DFT results

formula & space group & system & functional & remark & heat of formation [eV/atom] \\
\hline
WReS$_{4}$ & Pm & - & PBE+D3(BJ) & - & -0.7 \\
PdTaNbS6 & Cm & sheet, 1 layer & PBE+D3(BJ) & - & -0.8 \\
ordered InTe$_{0.5}$Se$_{0.5}$ & R3m & - & PBE+D3 & doubtful: it includes the strain energy of another functional's geometry & -0.4 \\
Ni$_{3}$Fe$_{6}$Ru$_{2}$Ir & Cmmm & - & DFT-PBEsol & - & 0.1 \\